DFT results

DFT-r2SCAN gives Hf2Pd2Au2InAl (P-4m2) an electronic density of states N(E_F) with SO coupling of 0.41 per eV per atom.

r²SCAN+rVV10 gives CeI2Br2 (C2/c) a volume of 39.6 Å^3/atom.

DFT-r2SCAN predicts that K2PuF6 (Immm) has a shortest Pu–F bond length of 2.20 Å and a shortest K–F bond length of 2.65 Å.

r²SCAN+U gives LaCrSeO₆ (P-31c, trigonal) a B/G ratio of 2.50, a longitudinal speed of sound of 6.67 km/s, a transverse speed of sound of 3.41 km/s, a Debye sound velocity v_D of 3.82 km/s, a T_Debye of 489 K and a minimum lattice thermal conductivity of 1.4 W/m-K.

r²SCAN+U gives BaBe₂CoF₈ (C2/m, monoclinic) a calculated bandgap energy of 4.03 eV.

DFT-r2SCAN gives RbPbClF₂ (Cmcm, orthorhombic) a c-axis hole effective mass of 6.8 m_e, an effective hole mass parallel to a of 14 m_e and a hole effective mass along the b axis of 30 m_e.

DFT-r2SCAN gives TlSnF7 (P21/c) an average QTAIM atomic volume of Tl of 13.6 Å^3, an average QTAIM atomic volume of Sn of 9.2 Å^3 and an average QTAIM atomic volume of F of 14.3 Å^3.

r²SCAN+rVV10 gives Bi₄In₂S₉ (P-3c1, trigonal) a 3p-projected electron count per S site in the occupied bands of 4.7 and a normalized first moment of the occupied S 3p projected density of states about the VBM of -2.58 eV.